Computed values

[PBE] monoclinic Pb6OSe5 (C2/m, no. 12): mean distance from the Se site to its 6 nearest neighbours = 3.113 Å
[PBE] monoclinic Bi2CSe (Cm, no. 8): mean distance from the Se site to its 6 nearest neighbours = 3.085 Å